Calculated properties

| compound | symmetry | case | functional | remark | surface energy per unit area [J/m^2] |
|---|---|---|---|---|---|
| MnPbGeO4 | Pnma, orthorhombic | (100) slab | r²SCAN+U+rVV10 | - | 0.4 |
| Nb2Mn | P42/mnm | (111) surface | DFT-r2SCAN | - | 2.5 |
| ScMo2Co3Ge3 | Imm2 | (010) surface, no spin | r²SCAN+rVV10 | may be polar | 2.6 |
| CoSc3C4 | Immm, orthorhombic | (001) slab | DFT-r2SCAN | - | 1.9 |
| TiIn | P4/mmm | (211) surface | DFT-PBEsol | - | 1.5 |
| Mn4Nb3ZrSb4 | P-43m, cubic | (310) slab | DFT-PBEsol | - | 1.9 |
| NO2 | R-3 | (11-26) surface | r²SCAN+rVV10 | perhaps lowered by a distortion | 0.0 |
| KCuTe | P63/mmc | (11-24) surface | DFT-r2SCAN | - | 0.3 |
| ZrTiO4 | P2/c | (110) surface | DFT-r2SCAN | - | 0.8 |
| GaV5Sb2 | I4/mcm, tetragonal | (321) slab | DFT-r2SCAN | may be polar | 1.4 |
| ThPtO | P4/nmm, tetragonal | (111) slab | DFT-r2SCAN | - | 1.2 |
| TiAlLiSe4 | I-4, tetragonal | (101) slab | DFT-r2SCAN | may be polar | 0.4 |